Simulation summary

trigonal ordered HfS0.5SeTe0.5 [P3m1] by HSE06+D3(BJ) → bulk elastic modulus 40 GPa
tetragonal Sr2CaAl3 [P4/mmm] by PBEsol → bulk elastic modulus 35 GPa
TiNb3B4 [Cm] by PBEsol → bulk elastic modulus 263 GPa
tetragonal Sc3CuNi2 [P4/mmm] by PBEsol → bulk elastic modulus 112 GPa
Ba2Mg3Ge [R-3m] by PBEsol → bulk elastic modulus 30 GPa
triclinic Ag2TaAsO6 [P-1] by SevenNet-l3i5 (machine-learned potential) → bulk elastic modulus 56 GPa
Ge4AsP3 [I4mm] by PBEsol → bulk elastic modulus 84 GPa
triclinic I8Br3Cl [P1] by r²SCAN+D3(BJ) → bulk elastic modulus 9 GPa
LiMg2AlO4 [I-42m] by MACE-MPA-0 (machine-learned potential) → bulk elastic modulus 102 GPa
hexagonal ordered LaZn1.5Cd0.5 [P-6m2] by HSE06 → bulk elastic modulus 47 GPa
monoclinic BaAs2Sb [C2/m] by PBEsol → bulk elastic modulus 35 GPa
tetragonal ordered Mo0.5W2.5Co [P-4m2] by PBEsol → bulk elastic modulus 296 GPa